Calculated properties

| compound | case | functional | remark | BE(C 1s) relative to E_vac of the surface prior to adsorption (single-line experimental calibration) [eV] |
|---|---|---|---|---|
| clean monoclinic HfO2(-111) surface | C atom (in C9H17N2Zr; bonded to 3 H and N; 1.7 Å above the adsorbate-free surface's top heavy atom; one of 3 alike) of the adsorbed product of the step ZrCp(NMe2)3 → Zr(C5H5)(NMe2)2* + NMe2*, 0.76 nm⁻² coverage | HSE06 ΔSCF on r2SCAN+rVV10 geometries | its lab check passed, but had no case like this; the product may have lower forms | 290.73 |
| α-cristobalite SiO2(101) surface with 4.9 single silanol groups per nm² | C atom (in a molecule with no bond to the surface; bonded to 3 H and N; one of 6 alike) of intact adsorbed B(NMe2)3, 0.61 nm⁻² coverage | HSE06 ΔSCF on r2SCAN+rVV10 geometries | its lab check passed, but had no case like this | 291.28 |